Task: estimate the one-shot HSE06 on r2SCAN+rVV10 orbitals and geometries result for a free-standing (101) slab of polar orthorhombic (Pca21) ZrO$_2$ with 8 cation layers (bulk P ∥ c, 1×2 cell, 1 × [OH⁻(ads) on the +P face, H⁺(ads) on the −P face] per 74 Å² cell) (remark: not checked against measurements).
Answer: parent bulk phase energy with the monoclinic (P21/c) bulk set to zero 62.4 meV per cation

Q: What does rev-vdW-DF2 give for the Al(CH$_3$)$_2$F* fragmentation step giving Al(CH$_3$)F* + CH$_3$* on an Mo(321) slab (remark: this method missed its lab check)?
A: The E$_{TS}$ − E$_{IS}$, with the adsorbed reactant as initial state is 0.07 eV and the E$_a$,app (from the gas-phase reactant) is -2.32 eV.

Task: estimate the optB88-vdW//rev-vdW-DF2 result for the reaction Ru(Me-amd)2(CO)2* → Ru(Me-amd)2(CO)* + CO* on Ru(0001) (Me-amd: N,N'-dimethylacetamidinate) (remark: this method puts whole depositions too far uphill).
Answer: surface reaction energy ΔE, each adsorbate in its own cell -1.39 eV

Q: What does LAK on r2SCAN geometries give for an O atom (bonded to 1 In and 2 Ga; 3.58 Å from the defect) at an O vacancy (charge 0; the missing O was bonded to 2 In and 1 Zn; nearest metals In at 1.6 Å, In at 1.7 Å, Zn at 2.2 Å, Ga at 3.2 Å and Zn at 3.3 Å) in amorphous InGaZnO4 of low density (5.24 g/cm³) (remark: such values missed their lab check; a learned potential made the glass)?
A: The ¹⁷O quadrupole coupling constant (C_Q) is 3.50 MHz.

Q: What does r2SCAN on r2SCAN+rVV10 geometries give for a Ga atom (bonded to 3 Cl, and to N of the surface) of intact adsorbed GaCl3 on β-Si3N4(0001) with 6.0 NH2 and 6.0 NH per nm² (coverage 0.67 per nm²)?
A: The ground-state q$_{Bader}$(Ga) is 1.64 e, the Bader atomic charge q(Ga) in the core-hole final state, hole charge counted is 1.94 e and the adsorbate's uptake of Bader electrons in response to core ionisation (overstates the charge transfer) is 0.20.

Q: What does r2SCAN+rVV10 give for one NO molecule in PSG with a 1:8 P:Si atomic ratio (modeled as Si$_{32}$P$_4$O$_{74}$) (site of lowest insertion energy in one supercell, nearest atom of the unperturbed glass 3.29 Å from its center, tightest contact O–O 3.08 Å, thermal motion neglected) (remark: the glass is a bond-switching model; the search can miss sites where the gas takes an electron or reacts)?
A: The Bader charge q$_{mol}$ of the molecule is 0.00 e, the on-molecule spin as a fraction of the free-molecule spin (S/S$_{free}$) is 0.99, the separation of the bonded atoms in the molecule is 1.165 Å, the greatest distance moved by any atom of the glass is 0.04 Å and the strain energy of the glass network is 0.00 eV.

Task: estimate the rev-vdW-DF2//r2SCAN+rVV10 result for HBr adsorbed on AlN(0001), with NH2 on three in four of the top Al atoms and NH3 on the rest (coverage 1.00 per nm², reacted: split into Br (unbound) and H (on N), 1 Br-H bond opened) (remark: not checked against measurements; the slab has an unscreened polarization field; other products may be lower).
Answer: E$_{ads}$ for reactive adsorption from the gas phase (negative if exothermic) -1.24 eV

Q: What does scalar-relativistic PBE0 give for an isolated pair of neutral Se and Sn atoms (lowest electronic state found, relative to the separate atoms) (remark: not checked against measurements)?
A: The interaction energy at a separation of 1.3 Å is 50.43 eV, the interaction energy at a separation of 1.4 Å is 32.08 eV, the interaction energy at a separation of 1.5 Å is 19.63 eV, the interaction energy at a separation of 1.6 Å is 11.09 eV, the interaction energy at a separation of 1.8 Å is 1.322 eV and the interaction energy at a separation of 2 Å is -2.909 eV.

Task: estimate the ωB97M-V/C-PCM//B3LYP-D4 result for hydrolysis of the Ge–Ge bond in the SiGe cluster model Ge(SiH$_3$)$_2$(OH)-GeH$_3$ in aqueous solution (associative reaction in pure water with 3 more waters included explicitly) (remark: this method missed its lab check; ωB97M-V's barriers for Ge and SiGe are far above those from measured etch rates).
Answer: Gibbs free energy barrier at 25 °C (largest rise from the reactants or any preceding minimum) 152.9 kJ/mol and common logarithm of the transition-state theory (TST) rate per bond per second in pure water at 25 °C -14.0

Task: estimate the DFT-r2SCAN result for an isolated 1.9 nm thick (110) slab of AlRu (No. 221) (slab of 9 atomic layers, ordered H adlayer (7.9 atoms/nm²) on the top surface, 300 K, transport along [001], projected onto atomic spheres) (remark: a slightly lower magnetic state may exist).
Answer: layer-resolved ballistic conductance fraction (layer 6 from the top, mixed Al–Ru plane) 11.6 %, layer-resolved ballistic conductance fraction (layer 7 from the top, mixed Al–Ru plane) 10.3 %, layer-resolved ballistic conductance fraction (layer 8 from the top, mixed Al–Ru plane) 10.9 % and layer-resolved ballistic conductance fraction (layer 9 from the top, mixed Al–Ru plane) 13.9 %

Task: estimate the ωB97M-V//r2SCAN+rVV10 result for AlMe2Cl adsorbed on α-quartz SiO2(10-10) with 7.6 vicinal silanols per nm² (coverage 0.76 per nm², intact) (remark: the same calculation in r2SCAN+rVV10 missed its lab check; counts from the monomer, though the vapour can be largely dimers).
Answer: adsorption energy E$_{ads}$ (negative = exothermic) -1.38 eV

Q: What does r2SCAN-D4//ωB97X-D3(BJ) give for the gas-phase ion-pair formation e⁻ + SnMe3(SiH3) → SnMe2(SiH3)⁺ + CH3⁻ + e⁻ (remark: not checked against measurements)?
A: The thermodynamic threshold (T = 0 K) is 9.27 eV.

Task: estimate the r2SCAN+rVV10 result for Mo lattice-matched in-plane to an Ir(100) substrate (remark: this method missed its lab check on wetting).
Answer: ΔE$_f$ (ML 1) per atom vs. unstrained bulk metal, negative for wetting -0.05 eV, formation energy per atom of monolayer 2 relative to the unstrained bulk metal 0.06 eV, formation energy per atom of monolayer 3 relative to the unstrained bulk metal 0.44 eV, Δγ for the first monolayer, bulk-metal reference -0.11 J m-2, mean adatom binding energy in the first ML, gas-phase atom reference (positive = bound) 6.04 eV and ΔE$_{bury}$ per atom (first ML beneath one substrate layer) -0.82 eV

Task: estimate the HSE06 on r2SCAN+rVV10 geometries result for wurtzite-type Al$_{0.67}$Sc$_{0.33}$N with lanthanum substituted on 8.33% of the cation sites ((0001) film, ε$_{xx}$ = ε$_{yy}$ = -3%, single SQS cell (Al$_{28}$Sc$_{16}$La$_4$N$_{48}$)) (remark: this method missed its lab check).
Answer: theoretical E$_g$ (counting any defect levels) 3.82 eV

Task: estimate the PW6B95-D3(BJ)//ωB97X-D3(BJ) result for the reactant complex of the gas-phase reaction Al(CH3CH(CH3)O)(CH3)2 + Si(OH)(OSiH3)3 → Al(OSi(OSiH3)3)(CH3CH(CH3)O)(CH3) + CH4 (singlet; second reactant: a molecular model of a lone silanol; surface modeled: silica) (remark: not checked against measurements).
Answer: H$_{rel}$ (298 K, separated reactants as zero) -103.9 kJ/mol

Task: estimate the RPBE on rescaled r2SCAN geometries result for a free-standing 0.67 nm thick (110) film of Rh (Fm-3m) (5 atomic layers, with 9.8 O atoms/nm² adsorbed in an ordered layer on the top face, 300 K, current along [1-10]) (remark: not checked against measurements; functionals differ widely on its moments).
Answer: width-normalized ballistic conductance at ΔE$_F$ = -0.2 eV 13.3 G₀/nm, width-normalized ballistic conductance at ΔE$_F$ = -0.1 eV 12.4 G₀/nm, width-normalized ballistic conductance at ΔE$_F$ = +0.1 eV 10.3 G₀/nm and width-normalized ballistic conductance at ΔE$_F$ = +0.2 eV 10.1 G₀/nm